Simulation summary

Calculations on Al₆Co₅Ir (Cmmm) with DFT-r2SCAN yield a mean atomic volume of 12 Å^3/atom.
Calculations on Co substituting for Al (site 2 of 2) in Sc3In3Al2N8 (P3m1) (1 in 4) with DD-r²SCANH (remark: doubtful) yield a calculated largest eigenvalue gap in the neighborhood of the Fermi level of 2.057 eV and a calculated E_gap (HOMO-LUMO) of 2.057 eV.